Calculations on Sc5CuSe2S6 in R3m with B1WC (remark: doubtful: it includes the strain energy of another functional's geometry) yield a ΔE<sub>mix</sub> vs. F-43m Sc<sub>5</sub>CuS<sub>8</sub> and F-43m Sc<sub>5</sub>CuSe<sub>8</sub> of 3.205 meV atom⁻¹.